Simulation summary

MACE-MPA-0 (machine-learned potential) predicts that HfPdCu4 (F-43m) has a bulk elastic modulus of 157 GPa. rev-vdW-DF2 gives Sr2AuAl (R3m) a formation energy of -0.5 eV/atom. DFT-HSE06 predicts that CGaTi₃ (Pm3̄m) has a N(E) within ~0.2 eV of EF of 0.443 states/eV per atom, a G_Hill of 112.8 GPa, an isotropic Young's modulus in the Voigt–Reuss–Hill (VRH) scheme of 278.0 GPa, an elastic stiffness constant C11 of 369.9 GPa, an elastic stiffness constant C12 of 74.64 GPa and an elastic stiffness constant C44 of 94.15 GPa. r2SCAN+SOC predicts that Au₅Y (P6/mmm) (keeping the YZn₅ lattice) has a calculated band gap Eg of 0.0 eV. DFT-HSE06 predicts that Au₂Ta (P6/mmm) has a volume per atom of 17 A^3/atom. MS-PBEl predicts that AsHfNb (P4/nmm) has a N(E) within ~0.2 eV of EF of 0.549 states/eV per atom. WC gives nickel digermanide (NiGe₂) (Fm3̄m) a N(E) within ~0.2 eV of EF of 0.370 states/eV per atom and a mean magnitude of the group velocity on the Fermi surface of 7.922 10⁵ m/s. DFT-PBEsol predicts that Cd₄MgSe₅TeZn (Cm) has a formation energy of -0.6 eV/atom. TASK predicts that InGaAlP3 (P3m1) (+0.5% biaxial strain in the (0001) plane) has a calculated band gap Eg of 2.1 eV. HSE06+D3(BJ) gives Br₃ClV (Pmn2₁) (under an applied pressure of 1 GPa) a largest on-site spin moment of 0.956 μB. DFT-HSE06 predicts that C₃Ge₈Sn (Pmm2) has a calculated band gap Eg of 0.0 eV. DFT-PBEsol gives AsAuP (P3m1) a N(E) within ~0.2 eV of EF of 0.399 states/eV per atom. WC predicts that pyrite-type PtBi2 (Pa-3) has a N(E) within ~0.4 eV of EF of 0.404 states/eV per atom. GFN1-xTB (tight binding) predicts that GeSiSn (C2/m) (-2.4% biaxial strain parallel to (100)) (remark: without LO-TO splitting) has a maximum zone-center phonon frequency (no LO-TO splitting) of 484 cm⁻¹. DFT-PBEsol gives CrRh (Pmma) a volume per atom of 12 A^3/atom. DFT (LDA) gives Cd2Fe3Si (R-3m) (remark: doubtful: it includes the strain energy of another functional's geometry) a formation energy of 0.1 eV/atom.